First-principles data

formula & symmetry & system & functional & remark & result \\
\hline
low-density amorphous InGaZnO$_{4}$ (5.24 g/cm³) & - & Ga atom (neighbours O at 1.79, 1.82 and 1.85 Å; H at 1.84 Å; nearest metal Ga at 3.29 Å; 1.83 Å from the defect) at an O vacancy holding one H (charge 0; as H on metal; the missing O was bonded to 2 Ga and 1 Zn; nearest metals Ga at 1.8 Å, Ga at 1.8 Å, In at 3.0 Å, Zn at 3.1 Å and Zn at 4.0 Å) & LAK on r2SCAN geometries & not checked against measurements; a learned potential made the glass; the isotropic part lacks core polarization; this form is never the stable one in HSE06 & a$_{iso}$ for ⁶⁹Ga -13.7 MHz; smallest-magnitude principal value of the ⁶⁹Ga hyperfine tensor -4.6 MHz; ⁶⁹Ga hyperfine coupling A$_{yy}$ (intermediate-magnitude principal value) -18.0 MHz; ⁶⁹Ga hyperfine coupling A$_{zz}$ (largest-magnitude principal value) -18.6 MHz \\
W substituting for Ru at the coincidence interface of RuAl(110) with Ta-terminated WC-type TaN(0001) & - & 1.51 nm² of interface per solute atom, surface cell ratio 6:10, relative rotation 24.7°, residual TaN strain 1.6% / -0.5% & PBEsol & the same calculation in r2SCAN missed its lab check; an idealized interface, with no sites tried inside the TaN; the conductor would break within itself first & solute-induced change in the work of separation per solute atom in the Rice-Wang model, solute on the RuAl side after fracture (negative = embrittling) -0.90 eV \\
baddeleyite-type hafnium dioxide & - & Lu$_{Hf}$-Y$_{Hf}$, charge -1, spin 1/2, about C1 symmetry, nucleus: O with 3 Hf at 2.05 to 2.16 Å, 2.65 Å from the atom with the most spin & HSE06 & this charge is never the stable one & ¹⁷O A-tensor eigenvalue of smallest magnitude -1.10 MHz; ¹⁷O principal hyperfine coupling constant (middle by magnitude) -1.54 MHz; largest-magnitude principal value of the ¹⁷O hyperfine tensor -44.4 MHz; core spin-polarisation contribution to A$_{iso}$(¹⁷O) 12.1 MHz \\
hexagonal lanthanum(III) oxide & P$\bar{3}$m1, No. 164 & Ti$_{La}$, charge 0, spin 1/2, about Cs symmetry, nucleus: Ti with 4 O at 1.91 to 2.03 Å, part of the defect and with the most spin & DD-PBE0 on HSE06 geometries & transition-metal guests' couplings missed their lab check; much of the isotropic part may be the PAW potential's error; the orbital term is left out, and may be large & isotropic hyperfine parameter a for ⁴⁷Ti 44.0 MHz \\
α-cristobalite SiO2(101) with 4.9 single silanols per nm² & - & band of the bend of OH bonded to Mo (mixed with the torsion of OH bonded to Mo; the lower in wavenumber of 2 such; one mode per cell) at the reacting site after the step O-MoCl3(OH)* + H2O → O-MoCl2(OH)2* + HCl (earlier: MoCl5 binds at O-H and loses Cl as HCl, then H2O replaces the grafted group's Cl with OH, releasing HCl), 1.6 nm² cell & r2SCAN+rVV10 & not checked against measurements; the product may have lower forms & infrared band strength per cell for out-of-plane polarisation 0.4 km/mol \\
the reaction SiH4* → SiH3* + H* on Si-terminated TaSi2(10-12) precovered with 7.9 CH3 per nm² & - & 1.53 nm² cell & rev-vdW-DF2 & the layer has a lower arrangement that the search missed; the surface itself rearranges; the layer rearranges into a higher form than its reference, and a lower one may exist & Si-H separation at the saddle point for the dissociating bond 2.24 Å; modulus of the imaginary harmonic frequency of the transition structure on a rigid slab 297 cm-1; net QTAIM charge on the adsorbate in the transition state -0.73 e; ZPE correction to the forward barrier -0.03 eV \\
gas-phase ion-pair formation e⁻ + SnCl2(SMe2) → SnCl(SMe2)⁺ + Cl⁻ + e⁻ & - & - & CCSD(T)//ωB97X-D3(BJ) & not checked against measurements & thermochemical reaction threshold ΔE(0 K) 6.69 eV \\
amorphous Si$_{3}$N$_{4}$ with surface densities of 4.3 F per nm² and 4.3 NH per nm² & - & O atom (in O2; bonded to O) of reacted O3 (split into O (on N) and O2 (on Si)), adsorbate coverage of 0.86 per nm² & HSE06 ΔSCF on r2SCAN+rVV10 geometries & its lab check passed, but had no case like this; one small patch, and a learned potential made the glass; the surface is metastable, as it has a lower form; other products may be lower; less sure, as electrons probably drifted into a level that the hole pulls down & E$_{B}$(O 1s) (adsorbate-free surface E$_{vac}$ = 0, calibrated to one experimental line) 536.58 eV \\
intergranular tantalum diffusion along the Σ3(112)[1$\bar{1}$0] symmetrical tilt boundary in fcc rhodium & - & - & r2SCAN & this method missed its lab check & E$_{m}$ of the substitutional Ta–Rh vacancy pair along [1$\bar{1}$0] 1.24 eV; E$_{m}$ of the substitutional Ta–Rh vacancy pair along [11$\bar{1}$] 1.41 eV; tantalum interstitial or interstitialcy migration barrier in the [1$\bar{1}$0] direction 0.76 eV; tantalum interstitial or interstitialcy migration barrier in the [11$\bar{1}$] direction 0.81 eV \\
amorphous indium-zinc oxide (1:2 In:Zn) & - & O atom (bonded to 1 In and 3 Zn; 3.78 Å from the defect) at an O vacancy holding one H (charge -1; as H on metal; the missing O was bonded to 1 In and 3 Zn; nearest metals Zn at 1.9 Å, Zn at 2.1 Å, In at 2.3 Å, Zn at 2.4 Å and Zn at 2.8 Å) & r2SCAN & not checked against measurements; a learned potential made the glass; it may ionize in a larger cell; metals trap two of the electrons, and in HSE06 such forms are almost never as stable as charge +1; without the cell's charged background, about 0.2 eV higher per unit of positive charge; with the core hole its sign may differ & O 1s binding energy shift in the initial-state approximation, relative to the O mean in the pristine film -0.30 eV; initial-state O 1s core-level shift (CLS) from the same atom's binding energy in the pristine structure -0.36 eV \\
α-Al$_{2}$O$_{3}$ (0001) (hydroxylated, bridging OH: 15.3 nm⁻²) & - & C atom (in a molecule with no bond to the surface; bonded to H and 2 C; one of 5 alike) of intact adsorbed aniline, adsorbate coverage of 0.73 per nm² & PBEsol ΔSCF on r2SCAN+rVV10 geometries & not checked against measurements & core-level C 1s binding-energy shift relative to C bonded to H and 2 C in gaseous aniline, a mean over 5 such atoms -0.56 eV \\
one CO2 molecule on free-standing monolayer h-BN with a 13-atom hole (the three rings about one B) whose 9 rim atoms each carry one H & - & - & r2SCAN+rVV10 & r2SCAN+rVV10 missed its lab check on the few such cases measured & energy of physisorption (negative if energetically favourable) -0.247 eV; penetration barrier relative to the physisorption minimum 0.076 eV \\
gaseous GaH3(NCMe) & - & name: (acetonitrile)trihydridogallium & binary-encounter-Bethe (BEB) theory on G0W0 levels//ωB97X-D3(BJ) & not checked against measurements & energy of the electron-impact ionisation cross-section maximum 75 eV \\
α-PbO2-type TiO2 with 1 Ga for Ti and 1 Sb for Ti in 16 formula units & - & lowest arrangement found, stress-free & LDA & the same calculation in r2SCAN+rVV10 missed its lab check; these methods wrongly put other TiO2 phases below rutile; the α-PbO2-type cell's phonons weren't tested & energy with the rutile phase taken as zero -17.3 meV per formula unit \\
near-interface H-decorated C_Si defect in the polar-face SiO$_{2}$/4H-SiC stack & - & depth 6.4 Å in the 4H-SiC, SiO$_{2}$ on C-face (000$\bar{1}$), interface 2 & HISS & one site in one model; not checked against measurements & binding energy relative to an isolated H atom with the Fermi level at the conduction band minimum of 4H-SiC (positive = bound) 2.35 eV \\
lone Mn adatom on 1.5% biaxially compressed Ir(111) & - & - & RPBE & not checked against measurements & minimum activation energy for surface diffusion by hopping 0.160 eV \\